Formula	Space group	System	Theory	Remark	Result
La<sub>2</sub>Pd<sub>4</sub>AuSb<sub>3</sub>	#21	substitutional platinum impurity at the palladium site (Pt<sub>Pd</sub>) (site 2 of 3), 1 out of 12	DFT-PBEsol	-	density of states within about 0.4 eV of the Fermi level 0.467 states/eV per atom
ordered ZnS<sub>0.5</sub>Se<sub>0.5</sub>	#8	neutral selenium monovacancy (V<sub>Se</sub>) (site 1 of 3), 36 atoms per supercell, pure elements as reference	PET-OMAD-S (machine-learned potential)	-	formation energy 3.35 eV
NbW2	P-3m1	(10-10) surface, 11.7 Å film	rev-vdW-DF2	-	work function 4.42 eV
V7Ge	Pm-3	Sn substituting for Ge, 1 in 4	DFT (LDA)	doubtful: it includes the strain energy of another functional's geometry	substitution energy 1.32 eV
Ti<sub>2</sub>AlC MAX phase	#194	substitutional vanadium impurity at the titanium site, 1 out of 16	DFT-PBEsol	-	density of states within about 0.4 eV of the Fermi level 0.393 states/eV per atom
Pb<sub>2</sub>CdSTe<sub>2</sub>	#164	-	MS1	-	electron effective mass 0.20 m_e
Ta<sub>6</sub>GaSb	#200	-	HSEsol	-	density of states within about 0.4 eV of the Fermi level 0.804 states/eV per atom
IrGa<sub>2</sub>O<sub>6</sub>	#58	-	DFT (r2SCAN)	-	formation energy -1.36 eV/atom